crystal; symmetry; system; method; electronic density of states near the Fermi level (within about 0.4 eV) [states/eV per atom]
Ba2Pt6GaGe; R-3m; neutral Ga-on-Pt antisite, 30-atom cell; r²SCAN+D3(BJ)-ATM; 0.378
La4Cu2O; I4/mmm; neutral La vacancy (next to 1 Cu and 1 O), 35-atom cell; r²SCAN+D4; 0.797
Sc4AuZn3; P4/mmm; -; WC; 0.822
CrNi2; I4/mmm; neutral vacancy on the Ni sublattice, 27-atom cell; r²SCAN+rVV10; 1.102
Hf4C2AsS; P-6m2; substitutional Sb impurity at the As site, 1 in 4; PBEsol; 0.340
Pd12AuIn3; P4/mmm; neutral vacancy on the Pd sublattice (site 5 of 5), 32-atom cell; r²SCAN+SOC; 0.722
TiP-type zirconium monophosphide; -; substitutional Sc impurity at the Zr site, 25% Sc; WC; 0.359
Mg7Zn; P3m1; -; LAK; 0.306